PBEsol run on LiCuSc2Te4 (I-42m) finished: conduction-band effective mass = 1.16 m₀
LDA run on Y2H2ClI3 (P3m1) (remark: without LO-TO splitting) finished: ω_max(Γ) = 1058 cm^-1
HSE06 run on MgPbF6 (R-3) finished: calculated minimum vertical band gap = 5.488 eV
HSE06 run on LiFeTi2O6 (R3) (remark: not the ground state) finished: net spin moment = 0.5 μB per atom
PBEsol run on MgZnSi2Sb2P2 (C2) finished: ΔEf = -0.1 eV atom⁻¹
r²SCAN run on zinc blende BeSe (F-43m) finished: cell parameter a = 5.162 Å, density ρ = 4.249 g cm⁻³, mean nearest-neighbour distance = 2.235 Å, mean Se–neighbor distance (4 nearest neighbors) = 2.235 Å; vs experimental value: a = 5.139 Å (sphalerite, 298 K), density 4.315 g/cm³ (sphalerite)
BEEF-vdW run on Cs2CdSnCl6 (Fm-3m) finished: Poisson's ratio (Hill) = 0.300, polycrystalline longitudinal sound velocity = 3.409 km/s, transverse sound velocity vt of the polycrystalline aggregate = 1.823 km/s, Debye temperature from elastic constants = 187.4 K
HSE06+D3(BJ) run on Mo2SSe2Te (R3m), +2.4% biaxial strain in the (0001) plane, other dimensions held finished: calculated minimum vertical band gap = 0.733 eV
SCAN run on CsAgO2 (Pmmm) finished: volume per atom = 20 Å³/atom
MACE-MPA-0+D3(BJ) (machine-learned potential) run on SrCaCd4O6 (C2) finished: modulus of rigidity (Hill average) = 48.39 GPa, Young's modulus (Voigt–Reuss–Hill average) = 126.8 GPa, maximum phonon frequency at Γ (simulation cell) = 451.8 cm^-1, excess enthalpy over a mechanical mixture of C2/m SrCa5O6 and C2/m SrCd5O6 = -6.283 meV/atom, Poisson's ratio (Hill) = 0.310, polycrystalline longitudinal sound velocity = 5.121 km/s
M05-2X run on Rb2PdH6 (Fm-3m), [110] axis strained uniaxially by +1.6% finished: calculated VBM–CBM gap = 6.7 eV
HSE06 run on MgH2CdO2Cl2 (P3m1) finished: calculated VBM–CBM gap = 4.5 eV
r2SCAN+rVV10 run on BaPdSb (P-6m2) finished: volume per atom = 30 Å³/atom
LDA run on TiIrZn2 (F-43m) finished: electronic density of states near the Fermi level (within about 0.2 eV) = 0.764 states/eV per atom, mean magnitude of the group velocity on the Fermi surface = 3.203 10⁵ m/s
GFN1-xTB (tight binding) run on W3S8O (Cmmm), pressure: 6 GPa finished: volume per atom = 25 Å³/atom
MACE-MPA-0 (machine-learned potential) run on HfTiAu2 (P4mm) finished: incompressibility = 168 GPa
PBEsol+D3(BJ) run on Sr5MgSe5S (Cm) (remark: doubtful: it includes the strain energy of another functional's geometry) finished: ΔEf = -2.0 eV atom⁻¹
SOGGA run on geikielite (MgTiO3) finished: calculated minimum vertical band gap = 3.624 eV; vs experimental value: band gap 3.7 eV (geikielite)
rVV10 run on HfTiSe4 (P2/m) finished: electronic density of states near the Fermi level (within about 0.2 eV) = 0.216 states/eV per atom
r²SCAN run on RhIn2 (Fm-3m), using the AuIn2 cell parameters finished: mean nearest-neighbour distance = 2.843 Å, average nearest-neighbor distance at the 8-coordinate Rh site = 2.843 Å
SevenNet-l3i5 (machine-learned potential) run on SnPb2O6 (C2/m) finished: volume per atom = 15 Å³/atom
r2SCAN+SOC run on HgCdC4N4S4 (I-4) finished: ΔEf = 0.1 eV atom⁻¹
PBEsol run on Cu4Sn (I4/m), ε_biax = +0.8% in the (001) plane (remark: without LO-TO splitting) finished: ω_max(Γ) = 202 cm^-1
PBEsol run on Cd2Si2PAs3 (C2) finished: ΔEf = -0.1 eV atom⁻¹